Simulation summary

r2SCAN linear response gives RbRhIrF6 (Pmmm) a Weiss temperature from linear-response exchange parameters of -367 K. DFT (r2SCAN) gives YNO4 (I41/amd) an enthalpy of formation of -1.54 eV/atom. DFT (r2SCAN) predicts that PaFe4P12 (Im-3) has a site magnetic moment (max.) of 0.77 Bohr magnetons, a magnetisation μ_0M of 0.05 T and an E(lowest non-FM order) − E(FM) of 4.6 meV per magnetic atom. hybrid DFT (HSE06) gives Tl2SiP2 (Ibam) a computed E_g of 0.00 eV. a learned potential, on a structure that the potential relaxed and DFT didn't gives BiFeB2O6 (R-3) a V_MLIP (MLIP-relaxed geometry, not DFT-relaxed) of 10.64 Å^3/atom, a ΔE_f with both energy and relaxation from an ML potential instead of DFT of -2.103 eV/atom and an energy relative to competing phases from a machine-learning potential, on a geometry optimized with the potential but not with DFT of 25 meV atom⁻¹. DFT (PBE) predicts that YIrSi (P63/mmc) has a density of 8.63 g/cm3, a formation energy with respect to competing phases of 97 meV atom⁻¹, an atomization energy per atom of 6.33 eV/atom and a DOS at E_F of 0.87 per eV per atom. DFT (r2SCAN) predicts that CoPd3 (Pnma) has an atomic volume of 14.3 Å^3/atom. r2SCAN+rVV10 gives 2H-NbS2 (P63/mmc) a site magnetic moment (max.) of 0.44 Bohr magnetons and an absolute spin polarisation at the Fermi level of 71 %. DFT (r2SCAN) predicts that CaLa2Se4 (I-42d) (NM calculation) has an enthalpy of formation of -2.33 eV/atom. DFT (r2SCAN) predicts that TaV2B4P (P-6m2) has an enthalpy of formation of -0.82 eV/atom. r2SCAN+rVV10 predicts that Pd2As (P-62m) has a bulk modulus K of 162 GPa. DFT (r2SCAN) gives NbPdP8 (P-1) an enthalpy of formation of -0.28 eV/atom.